| formula | symmetry | case | theory | result |
|---|---|---|---|---|
| KN3 (potassium nitride) | R-3m | (10-10) facet, 10.7 Å film | N12-SX | conduction band minimum below the vacuum level 2.0 eV |
| Ca2Pd2Bi | P4/mbm | (100) surface, 7.8 Å film | HSE06 | calculated band-gap energy 0.0 eV |
| NbWS4 (niobium tungsten sulfide) | P1 | - | rev-vdW-DF2 | D(E) averaged from about 0.4 eV below to about 0.4 eV above EF 0.468 states/eV per atom |
| ScMnFe4 | F-43m | - | MACE-MPA-0 (machine-learned potential) | bulk modulus K 128 GPa |